{"formula": "InAl3N4", "sg": "Cm", "xc": "DFT (r2SCAN)", "bulk modulus K [GPa]": 189}
{"formula": "orthorhombic calcium gallium oxide (Ca5Ga6O14)", "sg": "Cmc21", "xc": "DFT (r2SCAN)", "bulk modulus K [GPa]": 106}
{"formula": "triclinic Sr2Co(SO3)3", "sg": "P-1", "xc": "r2SCAN+U", "bulk modulus K [GPa]": 48}
{"formula": "orthorhombic intermetallic La3Pd2Al9", "sg": "Immm", "xc": "DFT (r2SCAN)", "bulk modulus K [GPa]": 80}
{"formula": "orthorhombic intermetallic MnFe5Al6", "sg": "Cmmm", "xc": "DFT (r2SCAN)", "bulk modulus K [GPa]": 133}
{"formula": "Cu2MgSnS4", "sg": "I-42m", "xc": "r2SCAN+rVV10", "bulk modulus K [GPa]": 74}
{"formula": "orthorhombic scandium platinum germanide (ScPtGe)", "sg": "Pnma", "xc": "DFT (r2SCAN)", "bulk modulus K [GPa]": 148}
{"formula": "CsReO4", "sg": "I41/a", "xc": "DFT (r2SCAN)", "bulk modulus K [GPa]": 19}
{"formula": "scheelite-type AgTcO4", "sg": "I41/a", "xc": "r2SCAN+rVV10", "bulk modulus K [GPa]": 59}
{"formula": "NiP4O11", "sg": "P21/c", "xc": "r2SCAN+U", "bulk modulus K [GPa]": 36}
{"formula": "tetragonal intermetallic Li4Pd3", "sg": "I4/mmm", "xc": "DFT-LDA", "bulk modulus K [GPa]": 67}
{"formula": "monoclinic mercury zinc telluride (HgZn2Te3)", "sg": "Cc", "xc": "r2SCAN+rVV10", "bulk modulus K [GPa]": 49}
{"formula": "cubic intermetallic PrThPd6", "sg": "Fm-3m", "xc": "DFT (r2SCAN)", "bulk modulus K [GPa]": 138}
{"formula": "ZnF2", "sg": "Pbcn", "xc": "DFT (r2SCAN)", "bulk modulus K [GPa]": 110, "experiment": "ZnF2 (P42/mnm): bulk modulus 105.2 GPa (adiabatic)"}
{"formula": "trigonal ordered MoTe1.5Se0.5", "sg": "P3m1", "xc": "r2SCAN+rVV10", "bulk modulus K [GPa]": 42}
{"formula": "monoclinic barium zinc oxide (Ba2ZnO3)", "sg": "C2/c", "xc": "DFT (r2SCAN)", "bulk modulus K [GPa]": 83}